First-principles data

With PBEsol (partly with r2SCAN force constants) + T-matrix and Boltzmann transport, we obtain for Zn_Be in wurtzite beryllium monoxide (charge -2, no free-carrier scattering, 1e20 defects/cm³, averaged over directions) (remark: the same calculation in r2SCAN missed its lab check on dopants that give free carriers) a κL (300 K, defect mass perturbation only) of 194 W/m·K. Calculations on the dissociative (e,2e) reaction of gas-phase ReO3Cl leading to neutral ReO2Cl and the O⁺ ion with PBE0-D3(BJ)//ωB97X-D3(BJ) (remark: not checked against measurements) yield a thermodynamic threshold energy at 0 K of 19.77 eV. With PBEsol on r2SCAN geometries, we obtain for an excess Ag atom in non-crystalline Ti47N33O20 (relaxed from the largest voids, mean over sites) (remark: the same calculation in r2SCAN missed its lab check; a learned potential made the glass; other atoms move most in some hops; some hops don't start from their lowest state; single hops understate the barrier to diffusion) a lowest barrier for a single hop of 1.29 eV and an insertion energy at the transition state of the easiest hop, with respect to bulk Ag of 3.53 eV. With r²SCAN, we obtain for an O atom (bonded to 1 In, 1 Ga and 1 Zn; 2.64 Å from the defect) at interstitial H (charge -1; as H on metal; nearest metals Ga at 1.7 Å, In at 2.1 Å, In at 2.4 Å, Zn at 2.8 Å and In at 3.0 Å) in amorphous mixed oxide of indium, gallium and zinc in the atomic proportions 1:2:1 (remark: such values missed their lab check; a learned potential made the glass; usually not the lowest form at this charge; includes a lasting rearrangement of the glass) a ¹⁷O C_Q of 4.30 MHz and an EFG tensor asymmetry of 0.29. Calculations on LaCoAl4 in No. 51 (r2SCAN structure, axes b < c < a) with HSE06 + Boltzmann transport with a constant relaxation time (remark: the same calculation in r2SCAN missed its lab check on Hall coefficients for a constant mean free path; a component's sign depends on the scattering that is assumed) yield a low-field Hall coefficient R0 for H ∥ a at T = 295 K of 48.3 ×10⁻¹⁰ m³/C, a normal Hall coefficient at 295 K (low field along b, negative for n-type conduction) of 27.7 ×10⁻¹⁰ m³/C, a low-field ordinary Hall coefficient RH at 295 K for B ∥ c of -78.5 ×10⁻¹⁰ m³/C and a 295 K ordinary Hall coeff. (low field, avg. over directions, − for electrons, + for holes) of -0.813 ×10⁻¹⁰ m³/C. Calculations on one Ag atom on a free-standing pristine HfSe2 monolayer with the octahedral 1T structure (where it lands, in a periodic sheet of 48 atoms) with HSE06+rVV10 on r2SCAN+rVV10 geometries (remark: the spin state depends on the k-mesh) yield an absolute HOMO level on the vacuum scale, atom side of -4.71 eV and a lowest unoccupied molecular orbital (LUMO) energy with respect to the vacuum on the atom's side of the sheet of -4.46 eV. With ωB97M-V//ωB97X-D3(BJ), we obtain for the gas-phase dissociation Si(SiMe3)F3⁺ → Si(SiMe3)F2 + F⁺ (remark: not checked against measurements) a fragmentation energy at 0 K of 14.81 eV. Calculations on cleavage of the ZnH–vinyl bond upon electron attachment to the isolated molecule to give the ZnH⁻ anion and C2H3 with CCSD(T)//ωB97X-D3(BJ) (remark: not checked against measurements) yield a thermodynamic threshold energy at 0 K of 2.74 eV. Calculations on gaseous InMe2(StBu)⁺ (doublet, cation of: (tert-butanethiolato)dimethylindium) with ωB97X-D3(BJ) yield a Hirshfeld atomic charge of In of 0.67 e, a charge per CH3 ligand (Hirshfeld) of -0.06 e, a Hirshfeld charge on the tert-butanethiolato ligand of 0.45 e, a Hirshfeld Nα − Nβ for the In atom of 0.02, a Hirshfeld ρs per Me ligand of 0.01 and a Hirshfeld spin population on the tert-butanethiolato ligand of 0.96. With CCSD(T)//ωB97X-D3(BJ), we obtain for gaseous MgO (name: magnesium monoxide) (remark: not checked against measurements; not a one-electron transition, so may not be a spectrum's first strong band) a vertical electron affinity EA_v of 1.77 eV. Calculations on the reaction O-[C4H12NSi]* + Zr(NMe2)4 → O-Zr(NMe2)3* + [C4H12NSi]NMe2 (Zr(NMe2)4 = tetrakis(dimethylamido)zirconium) at a full inhibitor layer of bis(dimethylamino)dimethylsilane (bound by SiMe2(NMe2)2 + H* → SiC4H12N* + C2H7N; 2.1 per nm²), less one molecule per cell, on amorphous SiO2 with 4.1 OH/nm² (1.45 nm² cell, gas at 10 Pa) with transition-state theory on ωB97M-V//r2SCAN+rVV10 (remark: not checked against measurements; one patch of a glass that a learned potential made; the reference layer relaxed to a lower form; the slab has a lower form; with estimated vibrations) yield a log10 of the first-order rate constant for reaction of the adsorbed species, in s⁻¹, at 250 °C of -2.7. With DD-PBE0, we obtain for a-In-Zn-O (In:Zn = 5:1) containing an O_i defect (at a site where it rests at charge 0 as a peroxide ion, with O bonded to In at 2.12 Å, In at 2.19 Å, and O bonded to In at 2.18 Å, In at 2.42 Å) (remark: a learned potential made the glass; not checked against measurements, and a related check on crystals missed; a single hole may be bound too weakly; one site in one model) an effective U parameter (correlation energy) of -1.04 eV. With r²SCAN, we obtain for slip by 1/2[1-10] on (001) in TiSi2 in Fddd (between atomic planes 2.13 Å apart, axes b < a < c) a Burgers vector magnitude of the slip of 4.758 Å. Calculations on a stack of nitrided SiO2 on Si(110) (interface 2) with TASK (remark: one small model of the interface; the same calculation in HSE06 missed its lab check) yield a valence band edge of Si relative to that of amorphous SiO2 of 3.44 eV and an electron barrier height from the Si CBM to the amorphous SiO2 CBM of 4.05 eV. Calculations on H2/CoSi2(110) with mixed Co/Si termination with r2SCAN+rVV10//rev-vdW-DF2 (remark: the same calculation in rev-vdW-DF2 missed its lab check on binding energies) yield a harmonic ΔG_ads at 200 °C, 10 Pa of 0.48 eV, a harmonic ΔG_ads at 300 °C, 10 Pa of 0.68 eV and a harmonic ΔG_ads at 400 °C, 10 Pa of 0.88 eV. With RPBE//rev-vdW-DF2, we obtain for hydrogen transfer from adsorbed BH2N(C(CH3)(NCH3))(CH3) to the Co(0001) surface leaving adsorbed BHN(C(CH3)(NCH3))(CH3) (remark: not checked against measurements) an energy of reaction with all species adsorbed separately of 0.43 eV. Calculations on a Ga atom (in CH3Ga; bonded to C, and to 4 W of the surface) of reacted GaMe3 (split into CH3Ga (on W) and 2 × CH3 (on W)) on W(110) (clean surface) (coverage 0.88 per nm²) with r2SCAN ΔSCF on r2SCAN+rVV10 geometries (remark: not checked against measurements; other products may be lower) yield a core-level Ga 2p3/2 binding-energy shift (relative to Ga bonded to 3 C in gaseous GaMe3, after adding the adsorbate-free surface's work function) of -2.49 eV, an initial-state part of the Ga 2p3/2 shift (relative to Ga bonded to 3 C in gaseous GaMe3, after adding the adsorbate-free surface's work function) of 1.08 eV and a final-state (screening) part of the Ga 2p3/2 shift (relative to Ga bonded to 3 C in gaseous GaMe3, after adding the adsorbate-free surface's work function) of -3.57 eV. With ωB97M-V with measured sublimation enthalpies, we obtain for the reaction 1/2 [RhCl(CO)2]2(g) + 1/3 NH3(g) → Rh(s) + 2 CO(g) + 1/6 N2(g) + HCl(g) (remark: this method missed its lab check) a reaction enthalpy at 298 K of 0.71 eV. Calculations on the [Ga(OH)3-OSi(OH)3]⁻ + HF2⁻ reaction (Ga–O bond cleavage, aqueous, cluster model of Ga silicate) (3 further explicit waters, etchant at 1 mol/L, a path on which the metal first binds the new group) with r2SCAN-D4/SMD//B3LYP-D4 (remark: this method missed its lab check; continuum solvation is poor at so high a charge; includes the metal's uptake of water; the metal may hold too few waters; forms with a further bridge, which can be much lower, were left out) yield a free energy of the pre-reaction complex with respect to the isolated reactants at 25 °C of -14.4 kJ/mol, a relative Gibbs energy of TS1 (Ga-F bond forming and H transfer, 25 °C, separated reactants taken as zero) of 5.1 kJ/mol, a Gibbs free energy at 25 °C of intermediate Int1 (after the metal binds a new ligand other than water, before bond cleavage) referenced to the infinitely separated reactants of -20.0 kJ/mol, a ΔG‡(TS2) with respect to the separated reactants for Ga–F bond formation at 25 °C of -6.2 kJ/mol, a ΔG(IM2) relative to isolated reactants (bond unbroken, new metal-bound group other than H₂O, T = 25 °C) of -17.6 kJ/mol and a ΔG(separated reactants → Ga-O cleavage TS3) at 25 °C of 22.5 kJ/mol. Calculations on the reaction Br(g) → Br(surface) on initially clean Ag(100) after adsorption of 18.1 Br atoms per nm² (1.33 nm² cell) with r2SCAN+rVV10 (remark: this method missed its lab check; a rebuilt layer, which a real surface needn't reach) yield an integral reaction energy at this coverage, averaged from zero coverage of -2.58 eV. Calculations on a B_Ga-N_i pair in α-gallium mononitride (charge +2, spin 1/2, about Cs symmetry, nucleus: Ga with 4 N at 1.91 to 1.94 Å, 4.05 Å from the atom with the most spin) with r2SCAN on HSE06 geometries yield a ⁶⁹Ga quadrupole coupling constant of 13.1 MHz and a net spin within the atom's Voronoi cell of 0.004 electrons. With PBEsol (partly with r2SCAN force constants) + T-matrix, we obtain for Cl_P in zincblende aluminum monophosphide in No. 216 (charge +2) (remark: not checked against measurements; the defect's scattering is probably a little low; a weak resonance can come from the cell's size) a resonant frequency of phonon–defect scattering of 2.7 THz. Calculations on Ru (hcp) sigma-7 (21-30)[0001] symmetric tilt boundary containing W (one solute atom per 0.61 nm²) with r²SCAN (remark: only its sign was checked against measurements; the host has moments that may be an artifact) yield a Δ(2γ_int) per solute atom in the Rice-Wang model, solute at its most stable site on either fracture surface (negative = embrittling) of 0.04 eV and a ΔW_sep (solute at its lowest-energy fracture-surface site) of 0.01 J m⁻². With r²SCAN, we obtain for an interstitial F atom at the coincidence interface formed by the Al3Sc(111) and Ru(0001) surfaces (one solute atom per 0.87 nm², matched at 3:13 surface cells, rotated by 16.1°, Ru strained by 2.7% and 2.7%) (remark: not checked against measurements; an idealized interface, with no sites tried inside the Ru; the conductor would break within itself first) a free-surface segregation energy from an interstitial site in bulk Al3Sc (negative if bound) (solute on the Ru fracture surface) of -1.24 eV.